First-principles data

BeCdSnO4 (No. 82)
functional: PBEsol+D3(BJ)
mean electron mass: 0.25 m_e

Cd3Zn4S5Se2 (No. 160), constrained to the Mg3Zn4S5Se2 lattice
functional: r²SCAN
mean electron mass: 0.17 m_e

CsHF2 (No. 194)
functional: HSE06
mean electron mass: 0.58 m_e

SbSe2 (C2)
functional: rev-vdW-DF2
remark: doubtful
mean electron mass: 0.26 m_e

Ag2B2S2TeSe (No. 5)
functional: r²SCAN
mean electron mass: 0.33 m_e

LaTlS2 (No. 166)
functional: LDA
mean electron mass: 1.56 m_e

Ge4Sb2S7 (No. 166)
functional: r2SCAN+rVV10
mean electron mass: 0.24 m_e

C2H6Mg (P21/c)
functional: rVV10
mean electron mass: 0.50 m_e

wurtzite GaP (No. 186), [1-100], [0001] shear strain component = +4.5%
functional: HSE06
mean electron mass: 0.29 m_e
expt.: unstrained GaP (zincblende, F-43m): electron mass = 0.35 m_e

RbAu2PSe4 (No. 23), biaxially strained by +2.25% in the (001) plane, cell otherwise fixed
functional: r2SCAN+SOC
remark: doubtful
mean electron mass: 0.89 m_e

Pb4MgS3Se2 (No. 107)
functional: r²SCAN
mean electron mass: 0.28 m_e

Hf2SnSSe5 (No. 156)
functional: r2SCAN+D3(BJ)
mean electron mass: 0.44 m_e

C6H7NTe3 (No. 11)
functional: r²SCAN
mean electron mass: 1.84 m_e

Cu4CdHgCl8 (No. 38), constrained to the Cu4CdHgBr8 lattice
functional: r2SCAN+D3(BJ)
mean electron mass: 0.36 m_e

GaAl5P5As (No. 156)
functional: sX-LDA
mean electron mass: 0.32 m_e

C12H28NiP2Se4 (No. 14), at a pressure of 4.5 GPa
functional: rVV10
remark: doubtful: the cell isn't fully relaxed
mean electron mass: 2.06 m_e

CuAlTe2 (No. 31)
functional: SG4
remark: doubtful: the gap is so narrow that the bands may be inverted
mean electron mass: 0.08 m_e

C7H8O (No. 4)
functional: r2SCAN+D3(BJ)
mean electron mass: 1.76 m_e

CsNaTlPO4 (I-4)
functional: r²SCAN
mean electron mass: 1.97 m_e

β-HgI2
functional: r2SCAN+D3(BJ)
mean electron mass: 0.80 m_e
expt.: HgI2 (phase not stated): electron mass = 0.39 m_e (along c, polaron mass, at 5 K or lower, cyclotron resonance)

CsCdBiBr6 (No. 149)
functional: TM
remark: doubtful
mean electron mass: 1.24 m_e

Sr2BiSbO6 (No. 148), at a pressure of 4 GPa
functional: HSE06
mean electron mass: 0.45 m_e

Mg2Cd2HgTe5 (No. 8), biaxial ε∥ = +1%, (001) plane
functional: r²SCAN
mean electron mass: 0.13 m_e

C16H16N2Se4 (No. 2)
functional: rVV10
mean electron mass: 2.09 m_e